Simulation summary

Within rMS-RPBEl, W<sub>Ta</sub> (site 2 of 2) in Ba1 K2 O9 Ta3 (#164) (1 in 6) is found to have a density of states N(E) averaged over approximately E<sub>F</sub> ± 0.4 eV of 0.158 states/eV per atom. CaCu4Al8 (I4/mmm) was studied in r2SCAN meta-GGA, where its formation enthalpy equals -0.3 eV/atom. Within r2SCAN meta-GGA, the (100) surface plane of F1 Nd1 S1 (#129) (9.7 Å film) is found to have a total magnetic moment per atom of 1.0 μB/atom. Within r2SCAN meta-GGA, the (11-20) surface plane of Pb4 S4 Sn1 Te1 (#160) (4.2 Å film) is found to have an E<sub>vac</sub> − E<sub>VBM</sub> of 4.7 eV. Within r2SCAN meta-GGA, the (001) surface plane of Cu4 Ni5 (#139) (3.5 Å film) (remark: doubtful) is found to have a surface energy of 2.1 J/m2. Within optB88-vdW, a nanosheet of Pt3 Se7 Te1 Ti1 (#8) (1 layer) is found to have a formation enthalpy of -0.4 eV/atom. As1 Be1 Cs4 P1 (#160) was studied in MS2, where its formation enthalpy equals -0.4 eV/atom. Ga<sub>Sn</sub> in Au2 Pd1 Sn3 (#167) (16.7% Ga) was studied in r2SCAN meta-GGA, where its length of lattice vector a equals 7.239 Å, its c equals 16.89 Å, its avg. dopant–NN distance (6 neighbors) equals 2.694 Å and its relative variation of the volume per atom equals -2.869 %.